Compound; Symmetry; Functional; Formation energy [eV per atom]
cubic RaSe₃Zr; Pm3̄m; r2SCAN+rVV10; -1.88
monoclinic MnNaO₄; C2/m; PBE; -1.48